{"compound": "hexafluorobutadiene adsorbed on Si(100)-(2×1), with one NH2 and one H on each dimer, and every NH2 on the same side of the row", "system": "coverage 0.85 per nm², reacted: C4H4N2F6 (with H4N2 from the surface, on Si)", "method": "r2SCAN+rVV10", "remark": "not checked against measurements; other products may be lower", "reactive adsorption energy relative to the gas-phase molecule (negative = exothermic) [eV]": -1.34}
{"compound": "Ti(NMe2)4 adsorbed on Mo(110), with half a layer of O in threefold hollows (2×1)", "system": "coverage 0.89 per nm², reacted: split into TiC6H18N3 (on Mo and O) and C2H6N (on Mo), 1 Ti-N bond opened", "method": "r2SCAN+rVV10", "remark": "not checked against measurements; other products may be lower", "reactive adsorption energy relative to the gas-phase molecule (negative = exothermic) [eV]": -3.03}
{"compound": "SiH2Cl2 adsorbed on bare Pd(111)", "system": "coverage 0.95 per nm², reacted: split into SiCl2 (on Pd) and 2 × H (on Pd), 2 Si-H bonds opened", "method": "vdW-DF2", "remark": "the same calculation in r2SCAN+rVV10 missed its lab check", "reactive adsorption energy relative to the gas-phase molecule (negative = exothermic) [eV]": -1.73}
{"compound": "WF6-adsorbed hydroxylated bixbyite In2O3 (111) surface, 3.4 bridging OH groups/nm²", "system": "coverage 0.56 per nm², reacted: split into WF5 (on O) and F (on In), 1 W-F bond opened", "method": "rev-vdW-DF2//r2SCAN+rVV10", "remark": "not checked against measurements; other products may be lower", "reactive adsorption energy relative to the gas-phase molecule (negative = exothermic) [eV]": -2.03}
{"compound": "SiF4 adsorbed on α-cristobalite SiO2(101) with 2.4 OSiMe3 and 2.4 OH per nm²", "system": "coverage 0.61 per nm², reacted: split into SiCH3F3 (with CH3 from the surface, unbound) and F (on Si), 1 Si-F bond opened", "method": "HSE06-D3//r2SCAN+rVV10", "remark": "not checked against measurements; one of several forms of this termination; other products may be lower", "reactive adsorption energy relative to the gas-phase molecule (negative = exothermic) [eV]": -0.92}
{"compound": "HCOOH on the clean rutile TiO2(110) surface", "system": "coverage 0.87 per nm², reacted: split into CHO2 (on Ti) and H (on O), 1 O-H bond opened", "method": "HSE06-D3//r2SCAN+rVV10", "remark": "depends on the slab's thickness; other products may be lower", "reactive adsorption energy relative to the gas-phase molecule (negative = exothermic) [eV]": -2.17}
{"compound": "trisilylamine adsorbed on hydroxylated wurtzite ZnO(10-10), with 3.0 terminal OH, 3.0 bridging OH and 3.0 H2O per nm²", "system": "coverage 0.75 per nm², reacted: split into Si3NOH9 (with OH from the surface, unbound) and H (on Zn), 1 Si-H bond opened", "method": "HSE06-D3//r2SCAN+rVV10", "remark": "not checked against measurements; other products may be lower", "reactive adsorption energy relative to the gas-phase molecule (negative = exothermic) [eV]": -1.08}
{"compound": "HCOOH adsorbed on the clean Ru(0001) surface", "system": "coverage 0.99 per nm², reacted: split into CHO2 (on Ru) and H (on Ru), 1 C-H bond opened", "method": "r2SCAN+rVV10", "remark": "this method missed its lab check; other products may be lower", "reactive adsorption energy relative to the gas-phase molecule (negative = exothermic) [eV]": -1.62}
{"compound": "AlMe3 adsorbed on Ge(100)-(2×1), with one Cl on each dimer atom", "system": "coverage 0.78 per nm², reacted: split into AlC2H6Cl (with Cl from the surface, on Cl) and CH3 (on Ge), 1 Al-C bond opened", "method": "ωB97M-V//r2SCAN+rVV10", "remark": "not checked against measurements; counts from the monomer, though the vapour can be largely dimers; other products may be lower", "reactive adsorption energy relative to the gas-phase molecule (negative = exothermic) [eV]": -1.97}
{"compound": "NF3 adsorbate on hydroxylated monoclinic HfO2(-111) with surface densities of 2.3 nm⁻² terminal OH, 2.3 nm⁻² bridging OH and 2.3 nm⁻² H2O", "system": "coverage 0.76 per nm², reacted: split into NOF (with O from the surface, unbound) and 2 × F (on Hf), 2 F-N bonds opened", "method": "r2SCAN+rVV10", "remark": "not checked against measurements; other products may be lower", "reactive adsorption energy relative to the gas-phase molecule (negative = exothermic) [eV]": -5.01}
{"compound": "atomic H adsorbed on 4H-SiC(0001), with one H on each top Si atom", "system": "coverage 1.02 per nm², reacted: H2 (with H from the surface, unbound)", "method": "HSE06-D3//r2SCAN+rVV10", "remark": "not checked against measurements; other products may be lower", "reactive adsorption energy relative to the gas-phase molecule (negative = exothermic) [eV]": -0.61}
{"compound": "MeCHO adsorbed on amorphous Si3N4 with 4.3 NH2 and 4.3 NH per nm²", "system": "coverage 0.86 per nm², reacted: its O on 1 Si, 1 of its C on 1 N, inserted into a surface bond, and in the surface 1 Si-N bond opened", "method": "RPBE-D3//r2SCAN+rVV10", "remark": "not checked against measurements; one small patch, and a learned potential made the glass; the surface is metastable, as it has a lower form; other products may be lower", "reactive adsorption energy relative to the gas-phase molecule (negative = exothermic) [eV]": -1.21}
{"compound": "SiH2Cl2 adsorbed on the clean Pt(111) surface", "system": "coverage 0.94 per nm², reacted: split into SiCl2 (on Pt) and 2 × H (on Pt), 2 Si-H bonds opened", "method": "r2SCAN+rVV10", "remark": "this method missed its lab check", "reactive adsorption energy relative to the gas-phase molecule (negative = exothermic) [eV]": -3.38}
{"compound": "SiI4 adsorbed on bare TiN(100)", "system": "coverage 0.86 per nm², reacted: split into SiI3 (on Ti) and I (on Ti), 1 I-Si bond opened", "method": "r2SCAN+rVV10", "remark": "this method missed its lab check; other products may be lower", "reactive adsorption energy relative to the gas-phase molecule (negative = exothermic) [eV]": -3.66}
{"compound": "HF adsorbed on fluorinated bixbyite Y2O3(111) with 3.1 bridging F per nm²", "system": "coverage 0.52 per nm², reacted: split into F (on Y) and H (on O), 1 F-H bond opened", "method": "rev-vdW-DF2//r2SCAN+rVV10", "remark": "not checked against measurements; other products may be lower", "reactive adsorption energy relative to the gas-phase molecule (negative = exothermic) [eV]": -2.18}
{"compound": "SiH2I2 adsorbed on fluorinated β-Ga2O3(010), with 2.9 terminal F and 8.7 bridging F per nm²", "system": "coverage 0.73 per nm², reacted: split into SiH2FI (with F from the surface, on Ga) and I (on Ga), 1 I-Si bond opened", "method": "ωB97M-V//r2SCAN+rVV10", "remark": "not checked against measurements; the surface is metastable, as it has a lower form; other products may be lower", "reactive adsorption energy relative to the gas-phase molecule (negative = exothermic) [eV]": -2.03}
{"compound": "adsorption structure of HF on unterminated cubic TaN(100), distorted", "system": "coverage 0.65 per nm², reacted: split into F (on Ta) and H (on Ta), 1 F-H bond opened", "method": "r2SCAN+rVV10", "remark": "this method missed its lab check; the thin slab distorts; the surface is metastable, as it has a lower form", "reactive adsorption energy relative to the gas-phase molecule (negative = exothermic) [eV]": -2.85}
{"compound": "MoCl5-adsorbed hydroxylated α-Al2O3 (0001) surface, 15.3 bridging OH groups/nm²", "system": "coverage 0.73 per nm², reacted: MoOHCl5 (with OH from the surface, unbound)", "method": "HSE06-D3//r2SCAN+rVV10", "remark": "not checked against measurements; other products may be lower", "reactive adsorption energy relative to the gas-phase molecule (negative = exothermic) [eV]": -1.51}
{"compound": "AlH3(NMe3) adsorbed on Ir(111), with a quarter layer of O in fcc hollows (2×2)", "system": "coverage 0.98 per nm², reacted: split into AlC3H11N (on Ir and O) and H (on Ir), 1 Al-H bond opened", "method": "r2SCAN+rVV10", "remark": "not checked against measurements; other products may be lower", "reactive adsorption energy relative to the gas-phase molecule (negative = exothermic) [eV]": -5.28}
{"compound": "SiH3 adsorbed on the clean Rh(111) surface", "system": "coverage 1.01 per nm², reacted: split into SiH (on Rh) and 2 × H (on Rh), 2 Si-H bonds opened", "method": "RPBE", "remark": "the same calculation in r2SCAN+rVV10 missed its lab check", "reactive adsorption energy relative to the gas-phase molecule (negative = exothermic) [eV]": -3.85}
{"compound": "MeSO3H adsorbed on bare Co(0001)", "system": "coverage 1.19 per nm², reacted: split into CH3SO2 (on Co) and OH (on Co), 1 S-O bond opened", "method": "r2SCAN+rVV10", "remark": "this method missed its lab check; other products may be lower", "reactive adsorption energy relative to the gas-phase molecule (negative = exothermic) [eV]": -2.61}
{"compound": "Si0.5Ge0.5(100) with OH on each dimer's Si and H on its Ge, on alternate sides of the row, with adsorbed O2", "system": "coverage 0.82 per nm², reacted: 2 of its O on 1 Si, inserted into a surface bond, and in the surface 1 Si-Si bond opened", "method": "rev-vdW-DF2//r2SCAN+rVV10", "remark": "not checked against measurements; one random arrangement of the alloy; other products may be lower", "reactive adsorption energy relative to the gas-phase molecule (negative = exothermic) [eV]": -2.45}
{"compound": "Si2H6 adsorbed on bare CoSi2(111), ending in a Si-Co-Si trilayer", "system": "coverage 0.91 per nm², reacted: split into SiH3 (on Co) and SiH3 (on Co and Si), 1 Si-Si bond opened", "method": "r2SCAN+rVV10", "remark": "not checked against measurements; other products may be lower", "reactive adsorption energy relative to the gas-phase molecule (negative = exothermic) [eV]": -2.40}
{"compound": "MoO2Cl2 adsorbed on bare C54-TiSi2(001)", "system": "coverage 0.64 per nm², reacted: split into MoO2Cl (on Si and Ti) and Cl (on Ti), 1 Mo-Cl bond opened", "method": "r2SCAN+rVV10", "remark": "not checked against measurements; the thin slab distorts; the surface is metastable, as it has a lower form; other products may be lower", "reactive adsorption energy relative to the gas-phase molecule (negative = exothermic) [eV]": -5.64}